When Ni7Sn in Fm-3m is calculated with HISS, the largest local spin magnetic moment μ_spin is 0.892 μB.

We ran LDA on a neutral aluminum monovacancy (V(Al)) (site 3 of 3) in gallium aluminum phosphide Ga2Al5P7 in Imm2 (calculated in a cell of 28 atoms) and found that its largest local spin magnetic moment μ_spin is 0.323 μB.

When zinc incorporated on the copper sublattice (Zn(Cu)) in palladium copper arsenide Pd6CuAs in C2/m (sublattice concentration 1/4) is calculated with r2SCAN+SOC, the DOS near EF (about ±0.4 eV) is 0.641 states/eV per atom.

We ran BEEF-vdW on the (100) surface of Hf2Rh2Au in P4/mbm (11.0 Å film) and found that its electron work function is 4.05 eV.

When a (10-10) film of LaPtPdIn (about 8 Å thick, with Y for the outermost La) is calculated with HSE, the DOS near EF (about ±0.2 eV) is 0.486 states/eV per atom.

We ran r2SCAN+SOC on silicon incorporated on the phosphorus sublattice (Si(P)) in In2Al3PAs4 in P1 (sublattice concentration 1/4) (remark: doubtful: it includes the strain energy of another functional's geometry) and found that its substitution energy E_sub is 2.37 eV.

When a (100) slab of intermetallic CuGaAl in P4/nmm (4.1-Å-thick slab) is calculated with r²SCAN, the specific surface energy is 1.19 J/m².

When a (0001) slab of diplutonium trioxide in P-3m1 (11.7-Å-thick slab) is calculated with r²SCAN (remark: doubtful), the electron work function is 3.00 eV.

When the silver tin antimonide AgSn5Sb4 in I4/mmm is calculated with PET-MAD-S 1.6 (machine-learned potential), the formation energy is 0.10 eV per atom.

We ran HISS on a (100) slab of intermetallic PtNi2Ga in I-4m2 (3.7-Å-thick slab) and found that its DOS near EF (about ±0.2 eV) is 0.464 states/eV per atom.

When a neutral tantalum-on-aluminum antisite defect (Ta(Al)) in intermetallic TaIrAl in P-62m (calculated in a cell of 27 atoms) is calculated with rev-vdW-DF2, the DOS near EF (about ±0.4 eV) is 0.499 states/eV per atom.

We ran r2SCAN+SOC on scandium incorporated on the yttrium sublattice (Sc(Y)) (next to 2 B and 4 Se) in Y5BSe4 in I4/m (sublattice concentration 1/15) (remark: doubtful: it includes the strain energy of another functional's geometry) and found that its substitution energy E_sub is 0.62 eV.